r2SCAN gives the H_i defect in CdTe (charge +1, C3v symmetry, local vibrational mode: the highest of 2, mainly a stretch of Te-H) a fraction of the mode's kinetic energy localized on the defect's H atom of 0.99 and a tilt of the defect H atom's oscillation direction away from ⟨111⟩ of 0 deg.